We ran r2SCAN on r2SCAN+rVV10 geometries on the reaction Si-O + NH3 → Si-NH2 + H-O of one molecule with one Si-O bond in amorphous-phase MgSiO3 (mean over 3 typical bonds) (remark: barely checked against measurements; a learned potential made the glass; probably about 0.2 eV too low, to judge by coupled cluster on molecules; the search is unsure in glasses with a metal; at some sites the attacked bond doesn't fully break) and found that its reaction barrier measured from the free molecule and the empty glass is 2.86 eV.
When the reaction N-H* + HfCp(NMe2)3 → N-Hf(C5H5)(NMe2)2* + HNMe2 (HfCp(NMe2)3 = (cyclopentadienyl)tris(dimethylamido)hafnium) at a full inhibitor layer of CF3COOH (bound by CF3COOH + NH2* → C2O2F3* + NH3; 3.4 per nm²), less one molecule per cell, on amorphous Si3N4, surface groups: 4.3 NH2/nm² + 4.3 NH/nm² (1.16 nm² cell) is calculated with HSE06-D3(BJ)//r2SCAN+rVV10 (remark: not checked against measurements; an unconfirmed saddle; its edge-sharing tetrahedra may be unusually reactive; one patch of a glass that a learned potential made; the slab has a lower form), the transition-state energy relative to the separated reactants is 0.68 eV, the surface reaction barrier starting from the adsorbed state is 1.62 eV and the ΔETS, inhibited minus uninhibited surface, each at its best site is 1.28 eV.
We ran rev-vdW-DF2//r2SCAN+rVV10 on the reaction GaMe3 → GaMe2* + Me* (GaMe3 = trimethylgallium) on amorphous Al2O3 with 7.2 OH per nm² (1.11 nm² cell) (remark: r2SCAN+rVV10 missed its lab check on barriers; one patch of a glass that a learned potential made; other bonds change too; the slab has a lower form) and found that its transition-state energy relative to the separated reactants is 0.50 eV.
We ran ωB97M-V//r2SCAN+rVV10 on the reaction O-H* + Hf(NMe2)4 → O-Hf(NMe2)3* + HNMe2 (Hf(NMe2)4 = tetrakis(dimethylamido)hafnium) at a full inhibitor layer of pyrrole (bound by pyrrole + OH* → C4H4N* + H2O; 3.3 per nm²) on a-HfO2 (6.7 OH/nm²) (1.19 nm² cell) (remark: not checked against measurements; an unconfirmed saddle; one patch of a glass that a learned potential made) and found that its transition-state energy relative to the separated reactants is -0.49 eV, its surface reaction barrier starting from the adsorbed state is 0.64 eV and its ΔETS, inhibited minus uninhibited surface, each at its best site is 1.64 eV.
When the reaction [CH3O3S]* + Mo(CO)6 → [CH3O3S]Mo(CO)5* + CO at a full inhibitor layer of methanesulfonic acid (bound by MeSO3H + OH* → CH3SO3* + H2O; 3.4 per nm²), less one molecule per cell, on amorphous SiO2 with 4.1 OH per nm² (1.45 nm² cell) is calculated with rev-vdW-DF2//r2SCAN+rVV10 (remark: not checked against measurements; one patch of a glass that a learned potential made; the slab has a lower form), the transition-state energy relative to the separated reactants is 0.87 eV, the surface reaction barrier starting from the adsorbed state is 1.66 eV, the energy of the adsorbed products relative to the separated reactants is 0.51 eV and the E(separated products) − E(separated reactants) is 0.66 eV.
We ran rev-vdW-DF2 on r2SCAN+rVV10 geometries on the reaction Si-Si + HF → Si-F + H-Si of one molecule with one Si-Si bond in amorphous hydrogenated silicon carbide (a-SiC:H) containing 42 at.% hydrogen (Si40C44H60 model) (lowest found in a search over such bonds) (remark: barely checked against measurements; the glass is a bond-switching model; probably about 0.2 eV too low, to judge by coupled cluster on molecules) and found that its reaction barrier measured from the free molecule and the empty glass is 0.70 eV.
When the reaction Hf(NMe2)4 → C8H23HfN4* + H* (by C-H scission; Hf(NMe2)4 = tetrakis(dimethylamido)hafnium) at a full inhibitor layer of benzaldehyde (bound by benzaldehyde → C7H5O* + ½ H2; 2.5 per nm²) on bare Ru(0001) (1.57 nm² cell) is calculated with r2SCAN+rVV10 (remark: not checked against measurements; the inhibitors move aside, over an unknown barrier), the transition-state energy relative to the separated reactants is -0.53 eV, the surface reaction barrier starting from the adsorbed state is 0.40 eV, the ΔETS, inhibited minus uninhibited surface, each at its best site is 3.04 eV and the energy of the adsorbed products relative to the separated reactants is -1.21 eV.
When the reaction [C5H13O2Si]* + Mo(PhEt)2 → [C5H13O2Si]Mo(PhEt)* + PhEt (Mo(PhEt)2 = bis(ethylbenzene)molybdenum) at a full inhibitor layer of trimethoxy(propyl)silane (bound by Si(nPr)(OMe)3 → SiC5H13O2* + CH2O* + ½ H2; 2.0 per nm²) on Mo(110) (clean surface) (1.54 nm² cell) is calculated with r2SCAN+rVV10 (remark: not checked against measurements; from a constrained structure, not a true saddle), the transition-state energy relative to the separated reactants is 1.00 eV and the surface reaction barrier starting from the adsorbed state is 1.85 eV.
We ran rev-vdW-DF2//r2SCAN+rVV10 on the reaction C3H8(g) → CH(CH3)2* + H* (dissociative adsorption) at two neighbouring top atoms (bare Si and bare Si) on 4H-SiC(0001), otherwise H-terminated (0.98 nm² cell) (remark: r2SCAN+rVV10 missed its lab check on barriers; a higher saddle may lie on the way; a spin crossing wasn't calculated; its electronic state is in doubt) and found that its transition-state energy relative to the separated reactants is 0.38 eV.
We ran r2SCAN+rVV10 on the reaction [C2H5S]* + HfCl4 → Cl* + [C2H5S]HfCl3 at a full inhibitor layer of ethanethiol (bound by EtSH → C2H5S* + ½ H2; 6.1 per nm²) on Cu(111) (clean surface) (1.48 nm² cell) (remark: not checked against measurements; a lower path may exist; the top may be a constrained point on the way into the layer) and found that its transition-state energy relative to the separated reactants is 0.75 eV.
When the reaction Hf(NMe2)4 → Hf(NMe2)3* + NMe2* (Hf(NMe2)4 = tetrakis(dimethylamido)hafnium) at a full inhibitor layer of 3-hexyne (bound by hexyne → C6H9* + ½ H2; 3.4 per nm²) on Co(0001) (clean surface) (1.47 nm² cell) is calculated with r2SCAN+rVV10 (remark: not checked against measurements; from a constrained structure, not a true saddle), the transition-state energy relative to the separated reactants is 2.72 eV and the surface reaction barrier starting from the adsorbed state is 3.47 eV.
We ran r2SCAN+rVV10 on the reaction Si-CH3 + H2 → Si-H + CH4 of one molecule with one Si-CH3 bond in Si22C22O33H66 model of organosilicate glass (SiCOH) with a methyl-to-silicon ratio of 1 (at one 1.84 Å bond picked as typical, with the attacked Si bonded to 3 O and 1 C, and the leaving C to 3 H and 1 Si at angles of 111°, 111° and 111° to the bond) (remark: barely checked against measurements; the glass is a bond-switching model; other bonds change too; probably about 0.2 eV too low, to judge by coupled cluster on molecules) and found that its reaction barrier measured from the free molecule and the empty glass is 2.96 eV and its reaction barrier measured from the molecule's most stable state beside the bond is 3.06 eV.
We ran r2SCAN+rVV10 on the reaction [S]* + Hf(NMe2)4 → NMe2* + [S]Hf(NMe2)3* (Hf(NMe2)4 = tetrakis(dimethylamido)hafnium) at a full inhibitor layer of benzenethiol (bound by PhSH → C6H5* + S* + ½ H2; 2.0 per nm²) on W(110) (clean surface) (1.48 nm² cell) (remark: not checked against measurements; an unconfirmed saddle) and found that its transition-state energy relative to the separated reactants is 0.67 eV and its surface reaction barrier starting from the adsorbed state is 1.68 eV.
We ran optB88-vdW//r2SCAN+rVV10 on the reaction Hf(NMe2)4 → Hf(NMe2)3* + NMe2* (Hf(NMe2)4 = tetrakis(dimethylamido)hafnium) at a full inhibitor layer of aniline (bound by aniline → aniline*; 1.8 per nm²) on Pt(111) (clean surface) (1.67 nm² cell) (remark: not checked against measurements; an unconfirmed saddle; the inhibitors move aside, over an unknown barrier) and found that its transition-state energy relative to the separated reactants is 0.38 eV, its surface reaction barrier starting from the adsorbed state is 1.68 eV and its ΔETS, inhibited minus uninhibited surface, each at its best site is 3.04 eV.
When the reaction Si-O + H2O → Si-OH + H-O of one molecule with one Si-O bond in a-SiOCN containing 11 at.% H (Si40O40N18C10H14 cell) (at one 1.63 Å bond picked as typical, with the attacked Si bonded to 2 O, 1 N and 1 C, and the leaving O to 2 Si at an angle of 126° to the bond) is calculated with r2SCAN on r2SCAN+rVV10 geometries (remark: barely checked against measurements; the glass is a bond-switching model; probably about 0.2 eV too low, to judge by coupled cluster on molecules; the attacked bond doesn't fully break), the reaction barrier measured from the free molecule and the empty glass is 1.50 eV and the reaction barrier measured from the molecule's most stable state beside the bond is 2.09 eV.
When the reaction Si-O + H2 → Si-H + H-O of one molecule with one Si-O bond in porous carbon-doped oxide (SiCOH) with a methyl-to-silicon ratio of 2:3 (Si27C18O45H54 supercell) (lowest found in a search over such bonds) is calculated with r2SCAN+rVV10 (remark: barely checked against measurements; the glass is a bond-switching model; probably about 0.2 eV too low, to judge by coupled cluster on molecules), the reaction barrier measured from the free molecule and the empty glass is 2.49 eV.
When the reaction [C6H6N]* + MoO2Cl2 → Cl* + [C6H6N]MoO2Cl at a full inhibitor layer of aniline (bound by aniline + OH* → C6H6N* + H2O; 4.3 per nm²) on amorphous InGaZnO4 with 6.9 OH per nm² (1.16 nm² cell) is calculated with r2SCAN+rVV10 (remark: not checked against measurements; from a constrained structure, not a true saddle; one patch of a glass that a learned potential made; the slab has a lower form), the transition-state energy relative to the separated reactants is 0.05 eV and the surface reaction barrier starting from the adsorbed state is 0.68 eV.
We ran r2SCAN+rVV10 on the reaction RuCp2 → C10H9Ru* + H* (by C-H scission, with the H going to the surface's N; RuCp2 = bis(cyclopentadienyl)ruthenium) at a full inhibitor layer of trimethoxy(propyl)silane (bound by Si(nPr)(OMe)3 → SiC5H13O2* + CH3O*; 1.7 per nm²) on clean TiN(100) (1.78 nm² cell) (remark: not checked against measurements) and found that its transition-state energy relative to the separated reactants is 1.55 eV, its surface reaction barrier starting from the adsorbed state is 2.04 eV, its ΔETS, inhibited minus uninhibited surface, each at its best site is 1.32 eV and its energy of the adsorbed products relative to the separated reactants is 1.28 eV.
When the reaction PH3(g) → PH2* + H* (dissociative adsorption) at the two atoms of one dimer (bare Si and bare Si) on clean Si(001)-2×1, with one Sb atom in the nearest like top site that isn't bonded to the site (2.36 nm² cell) is calculated with RPBE//r2SCAN+rVV10 (remark: r2SCAN+rVV10 missed its lab check on barriers), the transition-state energy relative to the separated reactants is -0.02 eV and the barrier for the reverse reaction is 1.78 eV.
We ran PBE0-D3(BJ) on r2SCAN+rVV10 geometries on the reaction B-C + NH3 → B-NH2 + H-C of one molecule with one B-C bond in a-SiBCN containing 8 at.% H (Si28B24N54C8H10 cell) (lowest found in a search over such bonds) (remark: barely checked against measurements; the glass is a bond-switching model; this glass's gap and easiest reactions may be those of defects; probably about 0.2 eV too low, to judge by coupled cluster on molecules) and found that its reaction barrier measured from the free molecule and the empty glass is -0.44 eV.
We ran ωB97M-V//r2SCAN+rVV10 on the reaction Ru(tmm)(CO)2* + H2 → Ru(tmm)(CO)(H2)* + CO on AlN(0001), with NH2 on three in four of the top Al atoms and NH3 on the rest, carrying the product of Ru(tmm)(CO)3 → Ru(tmm)(CO)2* + CO (1.00 nm² cell) (remark: not checked against measurements; the polar slab has an unscreened field; the precursor's own reaction is doubtful; the reference surface relaxed to a lower form) and found that its transition-state energy relative to the separated reactants is 2.15 eV, its energy of the adsorbed products relative to the separated reactants is 0.92 eV, its E(separated products) − E(separated reactants) is 1.11 eV and its energy of desorption of the volatile product is 0.19 eV.
We ran r2SCAN+rVV10 on the reaction O-H* + MoO2Cl2 → O-MoO2Cl* + HCl at a full inhibitor layer of trimethoxy(propyl)silane (bound by Si(nPr)(OMe)3 + H* → SiC5H13O2* + CH4O; 2.0 per nm²), less one molecule per cell, on a-TiO2 (4.1 OH/nm²) (1.46 nm² cell) (remark: not checked against measurements; one patch of a glass that a learned potential made) and found that its transition-state energy relative to the separated reactants is -0.23 eV, its surface reaction barrier starting from the adsorbed state is 1.01 eV, its ΔETS, inhibited minus uninhibited surface, each at its best site is 0.63 eV, its energy of the adsorbed products relative to the separated reactants is -0.57 eV and its E(separated products) − E(separated reactants) is -0.12 eV.
When the reaction O-H* + Ru(EtCp)2 → O-Ru(EtCp)* + EtCpH (Ru(EtCp)2 = bis(ethylcyclopentadienyl)ruthenium) at a full inhibitor layer of bis(dimethylamino)dimethylsilane (bound by SiMe2(NMe2)2 + H* → SiC4H12N* + C2H7N; 2.3 per nm²), less one molecule per cell, on hydroxylated monoclinic ZrO2(-111), with 4.5 bridging OH per nm² (1.33 nm² cell) is calculated with rev-vdW-DF2//r2SCAN+rVV10 (remark: not checked against measurements), the transition-state energy relative to the separated reactants is 1.65 eV, the surface reaction barrier starting from the adsorbed state is 2.65 eV, the ΔETS, inhibited minus uninhibited surface, each at its best site is 0.77 eV, the energy of the adsorbed products relative to the separated reactants is 0.77 eV and the E(separated products) − E(separated reactants) is 0.88 eV.
We ran r2SCAN+rVV10 on the reaction MoCl5 → MoCl4* + Cl* at a full inhibitor layer of butylphosphonic acid (bound by BuPO3H2 + OH* → PC4H10O3* + H2O; 1.4 per nm²) on OH-terminated a-WO3 (4.1 OH/nm²) as a model for tungsten native oxide (1.46 nm² cell) (remark: not checked against measurements; from a constrained structure, not a true saddle; one patch of a glass that a learned potential made) and found that its transition-state energy relative to the separated reactants is -0.71 eV, its surface reaction barrier starting from the adsorbed state is 0.24 eV and its ΔETS, inhibited minus uninhibited surface, each at its best site is 0.03 eV.
When the reaction Si-OH + HF → Si-F + H2O of one molecule with one Si-OH bond in amorphous SiO2 with one OH group to six Si (modelled as Si36O75H6) (at one 1.62 Å bond picked for a low transition state, with the attacked Si bonded to 4 O, and the leaving O to 1 H and 1 Si at an angle of 122° to the bond) is calculated with PBE0-D3(BJ) on r2SCAN+rVV10 geometries (remark: barely checked against measurements; the glass is a bond-switching model; probably about 0.2 eV too low, to judge by coupled cluster on molecules; the highest of 2 saddles; counted from a lower form of the glass), the reaction barrier measured from the free molecule and the empty glass is 0.54 eV.